Computed values

LiBaSb in P6₃/mmc, hexagonal was studied in DFT (r2SCAN), where its theoretical density equals 4.58 g/cc, its formation energy with respect to competing phases equals -66 meV per atom and its E_coh equals 3.20 eV/atom. CaSb₂F₈ in P1, triclinic was studied in r2SCAN+rVV10, where its ΔH_f equals -2.95 eV/atom. Within AFQMC on the volume (with the RPA's size correction), Mg2GaSbN4 in Pc is found to have an AFQMC atomic volume of 12.95 Å3/atom, an auxiliary-field quantum Monte Carlo correction to the volume of 0.5 % and a bulk modulus from auxiliary-field quantum Monte Carlo of 135.4 GPa. GaAlTe₃ in Cc, monoclinic was studied in r2SCAN+rVV10, where its net magnetic moment μ equals 0.00 μB/atom. TiV₃O₉ in C2/m, monoclinic was studied in r2SCAN+U, where its ΔH_f equals -2.55 eV/atom. BeZnSi₂P₄ in I4̄2m, tetragonal was studied in DFT (r2SCAN), where its shear modulus equals 68 GPa and its elastic modulus (E) equals 166 GPa. Rb₅TlSe₄ in Pmmn, orthorhombic was studied in r2SCAN+rVV10, where its ΔH_f equals -1.07 eV/atom. Within DFT (r2SCAN), a (1 0 0) slab of Pd₇Ga in Fm3̄m, cubic is found to have a surface energy per unit area of 1.67 J/m^2. Na₃Au₃Sb₂ in R3̄m, rhombohedral was studied in r2SCAN+rVV10, where its theoretical density equals 7.65 g/cc, its formation energy with respect to competing phases equals 24 meV per atom, its E_coh equals 2.94 eV/atom and its density of states at the Fermi level equals 0.02 per eV per atom. Ho₃Cu₄Ge₄ in Immm, orthorhombic was studied in DFT (r2SCAN), where its theoretical density equals 9.14 g/cc, its formation energy with respect to competing phases equals -30 meV per atom and its density of states at the Fermi level equals 0.19 per eV per atom. Within DFT (r2SCAN), NaSrAsO4 in P61 is found to have a bulk modulus of 52 GPa. Within DFT (r2SCAN), a (21̄1̄4) slab of ScCrTeO₆ in P3̄1c, trigonal is found to have a surface energy per unit area of 1.42 J/m^2. Within diffusion Monte Carlo on cohesion (with LDA's fixed nodes, against r2SCAN), YBO3 in Cmcm is found to have a diffusion Monte Carlo correction to the cohesive energy of 0.04 eV/atom. Within DFT (r2SCAN), Mg₂AgIn₈ in P4/mmm, tetragonal is found to have a shear modulus of 7 GPa and an elastic modulus (E) of 20 GPa. Within AFQMC on cohesion (with the RPA's size correction), RbSrF3 in R3c is found to have an atomisation energy per atom calculated with AFQMC of 4.655 eV/atom and a correlation share of E_coh of 26 %. Within DFT (r2SCAN), cristobalite-type BAsO₄ is found to have a calculated electronic band gap of 5.52 eV. Within DFT (r2SCAN), MgSn₂O₅ in Cmcm, orthorhombic is found to have an average discharge voltage to a 1.5 V cutoff vs. Li metal of 1.96 V, a Li storage capacity down to 1.5 V of 209 mAh/g, a relative volume change upon reaction with lithium down to 1.5 V of 15 % and a share of the capacity that could be charge-compensated by complete reduction of tin of 100 %. Within DFT (r2SCAN), Sc₂Te₃ in Fddd, orthorhombic (non-spin-polarized) is found to have a calculated electronic band gap of 0.35 eV. Within DFT (r2SCAN), LiSc₂O₃ in Cmmm, orthorhombic is found to have a theoretical density of 3.94 g/cc, a formation energy with respect to competing phases of 26 meV per atom, an E_coh of 6.24 eV/atom and a density of states at the Fermi level of 0.21 per eV per atom. layered perovskite Sr₂MoO₄ in I4/mmm, tetragonal was studied in DFT (r2SCAN), where its shear modulus equals 76 GPa and its elastic modulus (E) equals 193 GPa. The (10-10) surface of LaTh2Si6 in P6/mmm was studied in DFT (r2SCAN), where its surface energy per unit area equals 0.88 J/m^2. CsDyO₂ in P6₃/mmc, hexagonal was studied in r2SCAN+rVV10, where its ΔH_f equals -2.99 eV/atom. The (111) surface of C16H12N2ClF in P-1 was studied in r2SCAN+rVV10, where its surface energy per unit area equals 0.14 J/m^2. TiAu₄ in I4/m, tetragonal was studied in DFT (r2SCAN), where its shear modulus equals 44 GPa and its elastic modulus (E) equals 121 GPa.